gas-phase dissociative electron attachment e⁻ + ScH(vinyl)2 → Sc(vinyl)2 + H⁻; r2SCAN-D4//ωB97X-D3(BJ) (remark: not checked against measurements); E_th (thermochemical, 0 K): 2.41 eV
the gas-phase dissociative electron attachment e⁻ + PEt → P + C2H5⁻; r2SCAN-D4//ωB97X-D3(BJ) (remark: not checked against measurements); E_th (thermochemical, 0 K): 2.95 eV